Calculated properties

LDA predicts that HgGeSe (space group P3m1) (remark: without LO-TO splitting) has a top optical phonon of 181 cm-1.
r²SCAN+D3(BJ)-ATM predicts that Ca6SO2I6 (space group No. 162) (remark: without LO-TO splitting) has a top optical phonon of 316 cm-1.
MACE-MPA-0 (machine-learned potential) predicts that LuCa2SbO6 (space group No. 12) (remark: without LO-TO splitting) has a top optical phonon of 716 cm-1.
PBEsol gives AlAuZn2 (space group No. 123) (remark: without LO-TO splitting) a top optical phonon of 240 cm-1.
MACE-MPA-0 (machine-learned potential) gives Hf3RhCo2Al3 (space group P-62m) (remark: without LO-TO splitting) a top optical phonon of 330 cm-1.
LDA predicts that CaCsSbCl6 (space group No. 149) (remark: doubtful: it relaxed to a cell whose proportions differ from the given one's by over 8%; without LO-TO splitting) has a top optical phonon of 278 cm-1.
SevenNet-0 (machine-learned potential) predicts that Al2PtRu2IrMn2 (space group No. 115) (remark: without LO-TO splitting) has a top optical phonon of 294 cm-1.
PET-OMat-S (machine-learned potential) predicts that PdFeNb6 (space group No. 200) (remark: without LO-TO splitting) has a top optical phonon of 283 cm-1.
PET-MAD-S 1.6 (machine-learned potential) gives Mg4Sn3GeAs8 (space group P1) (remark: without LO-TO splitting) a top optical phonon of 299 cm-1.
PET-MAD-S 1.6 (machine-learned potential) predicts that ordered RbZn0.5Hg0.5F3 (space group No. 225) (remark: without LO-TO splitting) has a top optical phonon of 496 cm-1.
PBEsol predicts that Sc4Ga2N3P3 (space group No. 156) (remark: without LO-TO splitting) has a top optical phonon of 641 cm-1.
SevenNet-0 (machine-learned potential) predicts that BaB2PbO6 (space group No. 148) (remark: without LO-TO splitting) has a top optical phonon of 1117 cm-1.
r2SCAN gives Co2MnPd (space group P4/nmm) (remark: doubtful; without LO-TO splitting) a top optical phonon of 290 cm-1.
PBEsol predicts that Al4Li3La2Mg (space group No. 115) (remark: without LO-TO splitting) has a top optical phonon of 441 cm-1.
PBEsol predicts that CuNb3 (space group No. 129) (remark: without LO-TO splitting) has a top optical phonon of 234 cm-1.
PBEsol predicts that Hg3Cd3SSe5 (space group No. 156) (remark: without LO-TO splitting) has a top optical phonon of 261 cm-1.
SevenNet-0 (machine-learned potential) predicts that HfSi6C3Ge4 (space group No. 8) (remark: without LO-TO splitting) has a top optical phonon of 706 cm-1.
PET-OMat-S (machine-learned potential) predicts that Cr8Re (space group No. 139) (remark: without LO-TO splitting) has a top optical phonon of 344 cm-1.
PBEsol gives TiSiC2 (space group No. 186) (+3.6% shear strain between [0001] and [11-20]) (remark: without LO-TO splitting) a top optical phonon of 792 cm-1.
PBEsol predicts that ZrGa12 (space group Fm-3m) (remark: without LO-TO splitting) has a top optical phonon of 320 cm-1.
PET-OMat-S (machine-learned potential) gives CdAl2Mg2S6 (space group No. 12) (remark: without LO-TO splitting) a top optical phonon of 382 cm-1.
SevenNet-l3i5 (machine-learned potential) predicts that Pb2Te3 (space group No. 1) (remark: without LO-TO splitting) has a top optical phonon of 153 cm-1.
PBEsol predicts that Rh2VTa3 (space group No. 42) (remark: without LO-TO splitting) has a top optical phonon of 336 cm-1.
BEEF-vdW gives MnTi (space group No. 129) (remark: doubtful: it relaxed to a cell whose proportions differ from the given one's by over 8%; without LO-TO splitting) a top optical phonon of 296 cm-1.